DFT-LDA run on ordered Cu2Al0.5In0.5S3 (Cm, No. 8), +1% uniaxial strain parallel to [001] finished: density of states within about 0.4 eV of the Fermi level = 0.509 states/eV per atom
HSE run on ordered Ti2MnRh2AuAl1.5Ga0.5 (Fmm2, No. 42), -1.5% uniaxial strain parallel to [010] finished: density of states within about 0.4 eV of the Fermi level = 0.266 states/eV per atom
GGA-PBEsol run on Ti4Ir2Co4NiPtAl4 (I-42m, No. 121) finished: density of states within about 0.4 eV of the Fermi level = 0.649 states/eV per atom, spin polarisation near the Fermi level = 12.08 %, largest spin moment on one atom = 0.844 μB
DFT-LDA run on Cr5B3 (I4/mcm), -0.75% biaxial strain in the (001) plane finished: density of states within about 0.4 eV of the Fermi level = 0.809 states/eV per atom